Simulation summary

* NbSiC$_2$ (space group R3m), (11$\bar{2}$0) facet, t$_{film}$ = 4.8 Å: PBE WF 4.25 eV